DFT results

polar o-phase (Pca21) Hf0.5Zr0.5O2 (111) film with 5 layers of metal ions and vacuum on both sides, c is the polar axis, cation planes alternate between Hf and Zr, in-plane strain -1.5% (biaxial), nothing adsorbed
functional: PBEsol on r2SCAN+rVV10 geometries
remark: not checked against measurements
energy of the equally strained parent crystal relative to the unstrained bulk monoclinic (P21/c) phase: 70.5 meV per cation
ΔE_vac (P+ surface minus P− surface): -1.96 eV